Calculated properties

Calculations on the aqueous [TeO(HO2)3(OH)2]⁻ ion (octahedral, singlet, ligand bound by 3 O, protonated at O ×3; ligand, in any protonation state: peroxide) with ωB97M-V/SMD//B3LYP-D4 with no outer waters yield a Wiberg bond order from Te to the ligand's O of 0.49, a Wiberg bond order from Te to oxo of 0.91, a lowest Wiberg bond order from Te to hydroxide of 0.59 and a highest Wiberg bond order from Te to hydroxide of 0.61.

With ωB97M-V/SMD//B3LYP-D4 with no outer waters, we obtain for [TeO2(HO2)(OH)3]2− in water (octahedral, singlet, ligand bound by 1 O, protonated at O; ligand, in any protonation state: peroxide) a Wiberg bond order from Te to the ligand's O of 0.43, a lowest Wiberg bond order from Te to oxo of 0.83, a highest Wiberg bond order from Te to oxo of 0.86, a lowest Wiberg bond order from Te to hydroxide of 0.51 and a highest Wiberg bond order from Te to hydroxide of 0.53.